individual Co adatom on Pt(111) in the presence of 0.25 ML of coadsorbed C / r2SCAN+rVV10 (remark: the added element's arrangement is assumed) / distance to the closest C atom at the transition state for the easiest surface hop: 2.01 Å / Δz from the clean surface's topmost atom, at the saddle point of the hop with the lowest activation energy: 0.99 Å / Bader charge at the transition state for the most favourable hop: 0.76 e / absolute Hirshfeld spin moment of the adatom at the saddle point of the easiest hop: 2.20 μ_B
a single Cr adatom on bare TiC(100) / r2SCAN+rVV10 / distance to the closest C atom at the transition state for the easiest surface hop: 2.14 Å / Δz from the clean surface's topmost atom, at the saddle point of the hop with the lowest activation energy: 1.85 Å / Bader charge at the transition state for the most favourable hop: 0.67 e / absolute Hirshfeld spin moment of the adatom at the saddle point of the easiest hop: 4.30 μ_B
lone Re ad-atom directly on TaC(100), with no layer in between / r2SCAN+rVV10 (remark: functionals disagree on its spin) / shortest distance to an C atom at the most stable adsorption site: 1.87 Å / vertical adatom height in the most favourable adsorption site, referenced to the clean surface's outermost atom: 1.71 Å / Bader charge at the most stable site: -0.28 e / magnitude of the adatom's Hirshfeld magnetic moment (spin only) at the lowest-energy site: 1.53 μ_B